Task: estimate the r²SCAN-L result for Nb at the Hf position (Nb_Hf) in CaHfIr [P4/nmm, #129] (1 of 8 replaced) (remark: doubtful: it includes the strain energy of another functional's geometry).
Answer: substitutional energy 0.79 eV

Task: estimate the r²SCAN+SOC result for the (0 1 0) facet of MoN2WZr [Cc, #9] (7.8 Å slab).
Answer: WF 3.30 eV

Q: What does HSE give for the (100) surface of Ag8Sb [I4/mmm] (4.3 Å film)?
A: The calculated energy band gap is 0.00 eV.

Task: estimate the BEEF-vdW result for a neutral Mg vacancy (V_Mg) in Ag4MgY3 [P4/mmm, #123] (32-atom supercell).
Answer: N(E) within ~0.4 eV of E_F 0.818 states/eV per atom

Task: estimate the GGA-PBEsol result for the (1 1 0) facet of ordered Sr0.5Ca2.5Zn2 [P4/mmm, #123] (10.4 Å slab).
Answer: WF 2.96 eV

Task: estimate the MACE-MPA-0 (machine-learned potential) result for Ir3MoTa2 [Pmc21, #26].
Answer: bulk modulus B 289 GPa

Q: What does r²SCAN give for the (1 0 0) facet of Au2GaLaSn [P4/nmm, #129] (6.8 Å slab)?
A: The nearest-neighbor distance averaged over all atoms is 2.781 angstrom, the distance between the top and bottom atomic planes of the slab is 5.360 angstrom and the shortest interatomic distance d_min is 2.582 angstrom.

Q: What does r²SCAN give for neutral antisite Pt on the Ir sublattice (Pt_Ir) in Ir2PtZr [P4/mmm, #123] (32-atom supercell)?
A: The average outward breathing displacement of the defect's nearest neighbours is 0.013 angstrom and the maximum displacement of a host atom from its unrelaxed position is 0.021 angstrom.

Task: estimate the r²SCAN+rVV10 result for a neutral Ba vacancy (V_Ba) (site 2 of 2) in Ba3BiO9Rh2 [P-3m1, #164] (30 atoms per supercell, pure elements as reference).
Answer: defect formation energy 8.43 eV

Task: estimate the GGA-PBEsol result for neutral antisite Cu on the Pd sublattice (Cu_Pd) in CuGaO4Pd [Imma, #74] (28-atom supercell) (remark: doubtful: the moment doesn't fit the electron count, so bands are partly filled on this k-mesh).
Answer: net magnetic moment of the simulation cell (spin only) 0.559 μ_B and maximum site-projected spin moment 0.247 μ_B

Q: What does r²SCAN give for In at the Ga position (In_Ga) in GaSiZr4 [I422, #97] (1 of 4 replaced)?
A: The lattice parameter a is 6.692 angstrom, the unit cell dimension c is 5.417 angstrom, the average of the 10 shortest interatomic distances from the doping site is 2.894 angstrom and the relative variation of the volume per atom is 1.730 %.

Task: estimate the HSE result for the (10-10) facet of CdPb3S2Se2 [R-3m, #166] (6.0 Å slab).
Answer: surface energy per unit area 0.35 J m-2